r2SCAN meta-GGA predicts that the (111) surface of GdPtSb (space group F-43m) (Gd-terminated, with Pt beneath) has a work function of 2.68 eV. r2SCAN meta-GGA gives the (001) surface of PrAlGe (space group I41md) (terminated by half a layer of Al, with Ge beneath) a work function of 4.20 eV. r2SCAN meta-GGA gives the (111) surface of δ-NiIn (space group Pm-3m) (ending in In over Ni) a work function of 4.45 eV. r2SCAN meta-GGA gives the (311) surface of Cu2ZnO4 (space group Fd-3m) (Cu-terminated, with 3 O beneath) a work function of 6.05 eV. r2SCAN meta-GGA predicts that the (001) surface of Fe5B6 (space group Cmmm) (Fe2B4-terminated, with Fe3B2 beneath) has a work function of 4.89 eV. r2SCAN+rVV10 predicts that the (110) surface of AuNb4P2S20 (space group C2/c) (S-terminated, with 3 S, Au2P (out of Au2P2), S (out of 3 S) and S beneath) has a work function of 5.63 eV. r2SCAN meta-GGA predicts that the (11-20) surface of Ni4Al3Ge (space group R3) (terminated by half a layer of Al, with NiAl beneath) has a work function of 4.54 eV. r2SCAN meta-GGA predicts that the (100) surface of Ni2ZrAl (space group Fm-3m) (ending in half a plane of Ni over ZrAl) has a work function of 4.34 eV. r2SCAN meta-GGA gives the (111) surface of Ta8CN7 (space group Fm-3m) (terminated by 4 Ta, with CN3 beneath) a work function of 5.03 eV. r2SCAN meta-GGA gives the (001) surface of La2CuAuAl6 (space group P4mm) (La-terminated, with Al beneath) a work function of 2.52 eV. r2SCAN meta-GGA predicts that the (100) surface of Sr2Au3Ga4Si (space group P-4m2) (SrAu2Ga2-terminated, with SrAuGa2Si beneath) has a work function of 3.82 eV. r2SCAN meta-GGA predicts that the (010) surface of LaNiO3 (space group Pnma) (ending in LaO over O) has a work function of 2.81 eV.